Simulation summary

| Crystal | Symmetry | Case | Functional | Remark | Result | experiment |
|---|---|---|---|---|---|---|
| diamond cubic Sn | - | +4.5% biaxial strain in the (001) plane | HSE06 | doubtful | calculated smallest direct gap 0.600 eV | unstrained Sn (α, Fd-3m): band gap 0.0 eV (300 K) |
| rhombohedral PbSnS$_{2}$ | R$\bar{3}$m | +1.5% biaxial strain in the (0001) plane, other dimensions held | r2SCAN | doubtful: the gap is so narrow that the bands may be crossed or inverted | calculated smallest direct gap 0.218 eV | - |
| BeHgS4Zn2 | I-42m | - | B3LYP+SOC | - | calculated smallest direct gap 2.957 eV | - |
| RbKZnSn | P21/m | +3.6% biaxial strain in the (001) plane, other dimensions held | DD-r2SCANH | doubtful: the k-points may have missed a band edge, or a crossing of bands | calculated smallest direct gap 1.226 eV | - |
| rhombohedral NaLi$_{2}$BiBr$_{6}$ | R$\bar{3}$ | - | r2SCAN+SOC | - | calculated smallest direct gap 2.870 eV | - |
| Na3ScO3 | Pm-3m | - | r2SCAN0 | - | calculated smallest direct gap 4.623 eV | - |
| monoclinic NaAlTe$_{2}$ | C2 | - | r2SCANh | - | calculated smallest direct gap 3.389 eV | - |
| triclinic ordered InSe$_{2.5}$S$_{0.5}$ | P1 | +1% uniaxial strain along [001] | TASK | - | calculated smallest direct gap 1.480 eV | - |
| rhombohedral Sc$_{4}$In$_{3}$N$_{7}$ | R3m | - | r2SCAN+SOC | - | calculated smallest direct gap 1.752 eV | - |
| CaC$_{2}$-III | - | - | DD-r2SCANH | - | calculated smallest direct gap 4.986 eV | - |
| tetragonal MgIn$_{2}$S$_{4}$ | P$\bar{4}$2m | on the lattice of MgIn2Se4 | RS-DDH+SOC | - | calculated smallest direct gap 2.839 eV | - |
| HgBeZn2S2Se2 | P2, #3 | +4.5% shear deformation between [001] and [010] | HSE06 | - | calculated smallest direct gap 2.061 eV; energy relative to the unstrained cell 5.523 meV/atom; shear stress 1.848 GPa | - |